Calculated properties

Sr2CeF8 (I-42m)
functional: r²SCAN
volume per atom: 16.9 Å3/atom

tetragonal Zn2GeSe4 (I-42m, no. 121)
functional: r2SCAN+rVV10
volume per atom: 24.0 Å3/atom